Formula  System  Method  Average nearest-neighbour interatomic distance [angstrom]  Separation of the outermost nuclei along the surface normal [angstrom]  Shortest interatomic distance between a substituted site and the remainder of the film [angstrom]
RuNiSi  slab model of the (001) surface, about 10 Å thick (on the ordered crystal's own axes), with Pd for the outermost Ni  GGA-PBEsol  2.339  9.816  2.373